Calculated properties

With harmonic transition-state theory on r2SCAN+rVV10//rev-vdW-DF2, we obtain for the reaction RuO(Cp)* → Ru(Cp)* + O* on Ru(10-15) (remark: the same calculation in rev-vdW-DF2 missed its lab check on barriers) a base-10 logarithm of the forward reaction rate constant in s⁻¹ at 200 °C of 11.4, a base-10 logarithm of the forward reaction rate constant in s⁻¹ at 300 °C of 11.6, a base-10 logarithm of the forward reaction rate constant in s⁻¹ at 400 °C of 11.8 and a log10 of the backward rate constant in site⁻¹ s⁻¹ at 300 °C and unit coverages of 4.6. With PBEsol on r2SCAN geometries, we obtain for the three-layer twin on (111) in cadmium sulfide (CdS) (F-43m) (for the pair of bounding faces) (remark: not checked against measurements) a fault energy per unit area of -7.0 mJ/m².